First-principles data

r²SCAN run on Nb₃B₂ (space group No. 127) finished: volume = 13 Å³/atom
r²SCAN run on Sc4Nb4F27 (space group P-1) finished: density = 3.60 g/cm³, cohesive energy = 5.54 eV/atom
PBEsol run on Y₃BiTi₄O₁₄ (space group No. 15) finished: formation energy = -3.1 eV/atom
r2SCAN+rVV10 run on CsSc₅Hf₂S₁₂ (space group No. 12) finished: volume = 25 Å³/atom
r2SCAN+rVV10 run on tetragonal CaTiO₃, (100) slab finished: ionization energy = 6.6 eV
r²SCAN run on Ta₄ReN₃ (space group No. 38), (011) slab finished: surface energy = 2.9 J/m2
r²SCAN run on FePd₆Cu (space group No. 225) finished: formation energy = -0.1 eV/atom
r²SCAN run on BiGaO₄ (space group No. 13) finished: density = 8.28 g/cm³, energy above competing phases = 64 meV/atom, cohesive energy = 4.11 eV/atom
HSE06 run on K12SiTe3F10 (space group Pmmm) finished: formation energy = -2.4 eV/atom
HSE06 run on GdPaHf₆O₁₆ (space group No. 1) finished: calculated band gap = 4.9 eV
r2SCAN+rVV10 run on Cd₄Te₂SeS (space group No. 160) finished: shear modulus = 14 GPa, Young's modulus = 39 GPa
r2SCAN+rVV10 run on CsWS₃ (space group No. 71), (101) slab finished: ionization energy = 5.0 eV
r²SCAN run on Ca₂Sn₃O₈ (space group No. 12) finished: formation energy = -2.3 eV/atom
r²SCAN run on BePo (space group No. 186), (202̄1) slab (remark: may be polar) finished: surface energy = 0.4 J/m2
r²SCAN run on PaCu₂Si₂ (space group No. 139) (remark: the magnetic order is undecided) finished: largest atomic moment = 0.22 μB, magnetisation = 0.05 T, size of the spin polarisation at Fermi level = 20 %, lead of parallel spins over the best other order = 1 meV per magnetic atom
the study of adsorption in HSE06+D4 (starting from r2SCAN's structures) run on Cu₆AgAu₅ (space group No. 12), (001) slab finished: adsorption energy of O by HSE06+D4 = 1.91 eV, adsorption energy of OH by HSE06+D4 = 0.58 eV, adsorption energy of O less that of OH by HSE06+D4 = 1.33 eV